## cubic CoSi (100)/tetragonal Ca4P2O (001) interface
r2SCAN+rVV10 results
shortest interfacial contact distance: 2.43 Å
dipole potential step across the interface: 2.01 eV

## Hf5N4 (space group I4/m)
r2SCAN results
crystallographic density D_x: 13.62 g/cm^3
ΔE vs. competing phases: 43 meV/atom
cohesive energy E_c: 7.37 eV atom⁻¹
DOS(E_F): 0.44 per eV per atom

## cubic ZrN (100)/cubic FeNi3 (100) interface
r2SCAN+rVV10 results
work of separation W_sep: 3.08 J/m^2
shortest interfacial contact distance: 2.53 Å
V_CPD: -2.70 eV

## cubic YbIn (111)/hexagonal BaAl2O4 (0001) interface
r2SCAN+rVV10 results
remark: this method failed a lab check: work of separation
work of separation W_sep: 2.34 J/m^2